crystal & symmetry & system & method & EA [eV] \\
\hline
monoclinic AgTeI (010) & No. 12 & 4.2 Å slab & hybrid DFT (HSE06) & 4.93 \\
monoclinic MgHg2Te3 (010) & No. 9 & 13.7 Å slab & hybrid DFT (HSE06) & 4.04 \\